First-principles data

Q: What does DFT (r2SCAN) give for tetragonal WTaNiO₆ (P4₂nm, #102)?
A: The density ρ is 8.72 g/cm^3, the energy relative to the most stable decomposition products is 67 meV per atom and the E_coh per atom is 6.50 eV atom⁻¹.

Task: estimate the r²SCAN+rVV10 result for orthorhombic MgK₄S₃ (C222₁, #20).
Answer: theoretical band gap 2.64 eV

Task: estimate the r²SCAN+rVV10 result for TlIn3(BO3)4 (R-3c).
Answer: electron effective mass 0.50 m_e

Q: What does r²SCAN+rVV10 give for BaNd18Te21 (P-62m)?
A: The V/N is 34.5 Å3/atom.

Task: estimate the r²SCAN+rVV10 result for triclinic In₂SiS₃ (P1̄, #2).
Answer: net magnetic moment μ 0.00 μB per atom

Q: What does DFT (r2SCAN) give for brianite (Na₂CaMgP₂O₈)?
A: The density ρ is 3.16 g/cm^3 and the E_coh per atom is 5.32 eV atom⁻¹.
When it is measured, the density is 3.1 g/cm³ (brianite, measured specific gravity).

Q: What does hybrid DFT (HSE06) give for orthorhombic sodium yttrium orthosilicate (Pnma, #62)?
A: The theoretical band gap is 6.08 eV.

Q: What does DFT (r2SCAN) give for orthorhombic PtNi (Pmma, #51)?
A: The net magnetic moment μ is 0.68 μB per atom.
As measured, PtNi (disordered, Fm-3m) has a saturation moment per atom of 0.25 μB (disordered, vibrating sample magnetometer).

Task: estimate the hybrid DFT (HSE06) result for orthorhombic SnSr₃I₂ (Immm, #71).
Answer: theoretical band gap 0.36 eV

Task: estimate the r²SCAN+rVV10 result for Cs2Hf15Al3Bi6 (P-3m1).
Answer: modulus of elasticity in shear 16 GPa and Young's modulus E 44 GPa

Q: What does DFT (r2SCAN) give for BiScO3 (R3c)?
A: The density ρ is 7.27 g/cm^3 and the E_coh per atom is 5.51 eV atom⁻¹.

Q: What does r²SCANh give for Y7Sc4AlN12 (Pm)?
A: The theoretical band gap is 1.37 eV.